DFT results

Formula	Case	Theory	Remark	Result
Al-doped anatase TiO2 with 2 Al substituting for Ti and 1 oxygen vacancy per 24 formula units	lowest arrangement found, stress-free, space group P2/m, the ideal anatase cell's axes a ≤ b	PBEsol on r2SCAN+rVV10 geometries	this method missed its lab check	ε∞ along a 6.38; high-frequency dielectric constant along b 6.20; ε^∞_cc 5.88
amorphous SiO2 with 4.1 Si-CH3 per nm²	O atom (bonded to C and Al, and to Si of the surface) of intact adsorbed AlMe2(OiPr), coverage 0.69 per nm²	PBEsol ΔSCF on r2SCAN+rVV10 geometries	its lab check passed, but had no case like this; one small patch, and a learned potential made the glass	O 1s BE (vs. E_vac of the adsorbate-free surface, one-point calibration to experiment) 537.96 eV; O 1s CLS relative to the substrate component 0.66 eV
SiCl2 adsorbed on the (010) surface of ScSi with mixed Sc/Si termination (lattice parameters c < a < b)	-	RPBE//rev-vdW-DF2	the same calculation in rev-vdW-DF2 missed its lab check	surface binding energy of the adsorbate, Eb (negative if bound) -2.38 eV; formation energy w.r.t. HCl(g) + SiH4(g) + H2(g) -2.46 eV
dissociation of adsorbed AlH(CH3)2Cl into AlH(CH3)2* and Cl* on Al-terminated RuAl(100)	-	RPBE//rev-vdW-DF2	-	transition-state energy relative to the adsorbed reactant 0.04 eV
epsilon-TiH2	r2SCAN structure	HSE06	-	a-axis ρ₀λ figure of merit in the constant-mean-free-path approximation 17.1 ×10⁻¹⁶ Ω m²; ρ₀λ product along c (constant mean free path approximation) 15.1 ×10⁻¹⁶ Ω m²; product of bulk resistivity and electron mean free path ρ0λ (constant λ, conductivity averaged over directions) 16.4 ×10⁻¹⁶ Ω m²
trigonal YOF	Mg-for-Y substitution	r2SCAN with HSE06 band edges	this method missed its lab check on levels	ZPL of the conduction-band-to-defect transition (initial charge state 0) 5.41 eV; relaxation energy for electron capture in charge state 0 1.82 eV; average vibrational quantum for electron capture by a centre of charge 0 48 meV; Huang–Rhys factor S (lower bound, electron capture, q = 0) 37.7; classical NMP barrier (e⁻ capture, initial charge state 0) 1.77 eV; photoluminescence linewidth at room temperature for recombination of a conduction-band electron with the defect in charge state 0 0.81 eV
clean Cu(111)	Mo atom (bonded to 6 F) of intact adsorbed MoF6, coverage 1.14 per nm²	r2SCAN+rVV10	-	length of the shortest molybdenum–fluorine bond 1.83 angstrom; max. Mo-F bond distance 1.98 angstrom; Δz above the uppermost heavy atom of the adsorbate-free surface 3.4 angstrom
vacant O site near the boundary between non-crystalline HfO2 and non-crystalline InGaZn4O7	5.4 Å into the amorphous HfO2 from interface 1, total charge +1, reaction: H in the O vacancy → the vacancy + H on a nearby anion	HISS	one path at one site in one model; not checked against measurements	ETS − EIS 2.34 eV; activation energy for the reverse reaction, Ea,r 0.57 eV; energy of the final state relative to the initial state 1.78 eV